Calculated properties

Within DFT-r2SCAN, the Cs-Li-Au compound CsLi2Au4 in P4/mmm is found to have a ρ_calc of 10.08 g/cm³, a cohesive energy of 2.90 eV/atom and an electronic DOS g(EF) of 0.221 per eV per atom. GaOF in Pna21 (no spin) was studied in r2SCAN+rVV10, where its ρ_calc equals 5.76 g/cm³ and its cohesive energy equals 4.66 eV/atom. Within DFT-r2SCAN, Th3Y4KAs6Te2 in R-3m is found to have a ρ_calc of 6.66 g/cm³, an energy relative to competing phases of 24 meV/atom, a cohesive energy of 5.24 eV/atom and an electronic DOS g(EF) of 0.33 per eV per atom. Within r2SCAN+U, SrBi2O4 in R-3m is found to have a ρ_calc of 6.88 g/cm³. In the lab, SrBi2O4 (C2/m) shows a density of 7.392 g/cm³ (from XRD lattice parameters). NaBa2CoN3 (sodium barium cobalt nitride) in P21/m was studied in DFT-r2SCAN, where its ρ_calc equals 4.28 g/cm³, its energy relative to competing phases equals 93 meV/atom and its cohesive energy equals 3.90 eV/atom. Within r2SCAN+rVV10, ordered Sn0.5Ge8.5As in I-4 is found to have a ρ_calc of 5.35 g/cm³, an energy relative to competing phases of 25 meV/atom and a cohesive energy of 3.92 eV/atom. Within r2SCAN+rVV10, Ga5Ba3KSe10Cl2 in P1 is found to have a ρ_calc of 4.75 g/cm³, an energy relative to competing phases of 0 meV/atom and a cohesive energy of 3.98 eV/atom. Within DFT-r2SCAN, Ti4VCrC6 in P2/m is found to have a ρ_calc of 5.24 g/cm³, an energy relative to competing phases of 24 meV/atom, a cohesive energy of 6.77 eV/atom and an electronic DOS g(EF) of 0.14 per eV per atom.